Computed values

MnNb2S4Se2 in P3m1, spins alternating (10-10) planes | rVV10 (remark: doubtful) | magnetization M 0.00 μB/atom
Cu4 Mn1 S5 in I-4 | PBEsol+DMFT | largest local d moment surviving at long times in the paramagnet 3.225 Bohr magnetons | largest instantaneous d-electron local moment 3.536 Bohr magnetons